DFT results

HgSe₃TeZn₃ (P3m1, No. 156) by HISS -> mean electron mass 0.11 electron masses
InNaTe₂ (R3̄m, No. 166) by PBEsol+D3(BJ) -> energy of formation -0.5 eV per atom
CoNiRuW (Pmmm, No. 47), ε_biax = +1% in the (001) plane by WC -> density of states within about 0.2 eV of the Fermi level 0.725 states/eV per atom, mean Fermi velocity 2.742 10⁵ m/s, spin polarisation near the Fermi level -31.00 %, largest spin moment on one atom 0.584 μB
Ge₂MgO₅ (Cmcm, No. 63) by LDA -> computed smallest direct gap 2.866 eV